DFT results

- VZr2HfS8 [C222]: WC formation energy -1.33 eV atom⁻¹